{"compound": "amorphous oxide with a metal composition of In:Ga:Zn = 2:1:1", "system": "Zn atom (neighbours O at 1.98, 2.00 and 2.01 Å; H at 1.64 Å; nearest metal Zn at 2.96 Å; 1.64 Å from the defect) at interstitial H (charge -1; as H on metal; nearest metals Zn at 1.6 Å, In at 2.0 Å, In at 2.4 Å, Zn at 2.8 Å and Ga at 3.7 Å)", "method": "r²SCAN", "remark": "such values missed their lab check; a learned potential made the glass; usually not the lowest form at this charge; includes a lasting rearrangement of the glass", "C_Q (e²qQ/h) of ⁶⁷Zn [MHz]": 12.7, "quadrupolar asymmetry parameter ηQ": 0.28}
{"compound": "amorphous In2O3", "system": "In atom (bonded to 6 O; 3.87 Å from the defect) at an O vacancy holding one H (charge -1; as H on metal; the missing O was bonded to 3 In; nearest metals In at 1.8 Å, In at 1.9 Å, In at 2.2 Å, In at 3.5 Å and In at 3.5 Å)", "method": "LAK on r²SCAN geometries", "remark": "such values missed their lab check, which had only other elements; a learned potential made the glass; it may ionize in a larger cell; metals trap two of the electrons, and in HSE06 such forms are almost never as stable as charge +1", "C_Q (e²qQ/h) of ¹¹⁵In [MHz]": 316}
{"compound": "gaseous CoCl2(NH2)", "system": "name: amidodichlorocobalt", "method": "binary-encounter-Bethe (BEB) theory on Hartree-Fock orbitals with an ωB97M-V threshold", "remark": "not checked against measurements; Hartree-Fock's electronic state may differ from DFT's", "total electron ionization cross section at 12 eV [Å²]": 0.108, "total electron ionization cross section at 15 eV [Å²]": 1.18, "total electron ionization cross section at 20 eV [Å²]": 3.74, "total electron ionization cross section at 30 eV [Å²]": 7.24, "total electron ionization cross section at 50 eV [Å²]": 10.3, "total electron ionization cross section at 70 eV [Å²]": 11.0}
{"compound": "C11b MoSi2(110) / about 5 Å of melt-quenched TiN / C11b MoSi2(110) junction", "system": "the lowest in energy of 3 small samples, listed from the bottom up, close-packed rows parallel", "method": "r²SCAN", "remark": "this method missed its lab check; a learned potential made the glass; the film has reacted with the leads", "W_sep,rigid at the weakest cut [J/m²]": 3.00, "relaxed W_sep at the weakest rigid cut [J/m²]": 2.19, "rigid work of separation (between the lower MoSi2 and the TiN) [J/m²]": 3.38, "rigid work of separation (between the TiN and the upper MoSi2) [J/m²]": 3.28}
{"compound": "layered hexagonal (held flat) Zn0.67Mg0.33O with Ga on 12.5% of the cation sites and compensating vacancies on 6.25% of the cation sites", "system": "stress-free, one quasi-random Zn23Mg16Ga6O48 cell", "method": "r²SCAN+rVV10", "remark": "the same calculation in HSE06 missed its lab check", "calculated energy gap (counting any defect levels) [eV]": 1.73}
{"compound": "amorphous InGaZnO4", "system": "O atom (bonded to 1 In, 1 Ga and 2 Zn; 3.82 Å from the defect) at interstitial H (charge -1; as H on metal; nearest metals In at 1.9 Å, Ga at 2.0 Å, Zn at 2.6 Å, Ga at 3.1 Å and Zn at 3.4 Å)", "method": "HSE06 on r²SCAN geometries", "remark": "such values missed their lab check; a learned potential made the glass; usually not the lowest form at this charge; the sign means little, as η is near 1", "C_Q (e²qQ/h) of ¹⁷O [MHz]": 2.46}
{"compound": "Zn(C2H5)F adsorbate on Ru(0001)", "method": "r²SCAN+rVV10//rev-vdW-DF2", "remark": "the same calculation in rev-vdW-DF2 missed its lab check", "surface binding energy of the adsorbate, Eb (negative if bound) [eV]": -1.86, "ΔEf [Zn(s), CH4(g), HF(g), H2(g) reference] [eV]": 0.23}
{"compound": "the reaction CHNH* → CNH* + H* on Si-terminated hexagonal MoSi2(10-11)", "method": "rev-vdW-DF2", "stretched C-H bond length in the TS geometry (bond breaking) [Å]": 1.60, "transition-state imaginary-mode wavenumber with immobile slab atoms, sign dropped [cm⁻¹]": 985, "net Bader charge of the adsorbate at the transition state [e]": -1.53, "ΔE_ZPE‡ for the forward reaction [eV]": -0.16}